## rupture of the Si–H bond in Si(OH)3-H on reaction with F⁻ in aqueous medium, microsolvated by 3 extra waters, 1 mol/L etchant, associative route
ωB97M-V/SMD//B3LYP-D4 results
remark: this method missed its lab check
ΔE_elec of the product complex vs. separated reactants: -99.5 kJ/mol

## aqueous cleavage of the Si-O bond of Si(OH)3-OPO(OH)2 (a cluster model of phosphosilicate glass) by water (helped by H3PO4), microsolvated by 3 extra waters, 1 mol/L etchant, associative route
ωB97M-V/SMD//B3LYP-D4 results
remark: this method missed its lab check
ΔE_elec of the product complex vs. separated reactants: -71.1 kJ/mol

## aqueous cleavage of the B-N bond of B(OH)2-NHBH2 (a cluster model of boron nitride) by water (helped by H3PO4), microsolvated by 3 extra waters, 1 mol/L etchant, associative route
ωB97M-V/SMD//B3LYP-D4 results
remark: this method missed its lab check
ΔE_elec of the product complex vs. separated reactants: -64.8 kJ/mol

## aqueous cleavage of the B-O bond of B(OH)2-OSi(OH)3 (a cluster model of borosilicate glass) by two HF, explicit solvation by 3 extra waters, 1 molar etchant in preassociated form, associative channel
ωB97M-V/SMD//B3LYP-D4 results
remark: this method missed its lab check
ΔE_elec of the product complex vs. separated reactants: -77.5 kJ/mol

## cleavage of the Si-N bond in SiH2(NH2)-NHSiH3 (a model cluster for hydrogen-rich silicon nitride or polysilazane) by aqueous HF, microsolvated by 3 extra waters, 1 mol/L etchant, associative route
ωB97M-V/SMD//B3LYP-D4 results
remark: this method missed its lab check
ΔE_elec of the product complex vs. separated reactants: -136.8 kJ/mol

## the aqueous cleavage of the Si-O bond of Si(OSiH3)F2-OSiH3 (a cluster model of SiO2) by H2SO4, 3 further explicit waters, etchant at 1 mol/L, its parts already together, associative path
ωB97M-V/SMD//B3LYP-D4 results
remark: this method missed its lab check
ΔE_elec of the product complex vs. separated reactants: -12.9 kJ/mol

## aqueous-phase Si–N bond cleavage by H2O in the silicon nitride model cluster Si(NH2)2F-NH2, associative pathway in pure water, 3 extra explicit H2O
ωB97M-V/SMD//B3LYP-D4 results
remark: this method missed its lab check
ΔE_elec of the product complex vs. separated reactants: -135.9 kJ/mol

## Si–O bond cleavage in Si(OH)2F-OSi(OH)3 (SiO2 cluster model) by HF2⁻ and NH4⁺ in aqueous solution, explicit solvation by 3 extra waters, 1 molar etchant in preassociated form, associative channel
ωB97M-V/SMD//B3LYP-D4 results
remark: this method missed its lab check
ΔE_elec of the product complex vs. separated reactants: -99.1 kJ/mol